Computed values

r2SCAN+SOC gives monoclinic Cu<sub>2</sub>In<sub>2</sub>TeS<sub>3</sub> (C2, monoclinic) (remark: The undoped crystal's own electrons and holes change the coefficient by 10 μV/K or more up to 10¹⁹ per cm³ at 600 K and up to 10²⁰ at 900 K, and the second set's often at heavier doping and lower temperature too. Those values, of which some even have their sign reversed, hang on the gap, and on giving electrons and holes the same relaxation time. r2SCAN usually makes a gap too narrow. HSE06 gives these bands a gap of 1.01 eV) an undoped σ/τ along the least conducting axis at 300 K of 0.0028 ×10¹⁸ per Ω m s, an undoped σ/τ along the least conducting axis at 600 K of 0.19 ×10¹⁸ per Ω m s and an undoped σ/τ along the least conducting axis at 900 K of 0.91 ×10¹⁸ per Ω m s.